First-principles data

At the r2SCAN level, triclinic Ti15Te10Br2 (space group P-1) (dopants on mutually distant sites) shows a d_min(Br–Br) of 4.259 Å. According to r2SCAN, monoclinic W3As5Br (space group C2/m) (two solute atoms near each other) has a d_min(Br–Br) of 2.786 Å.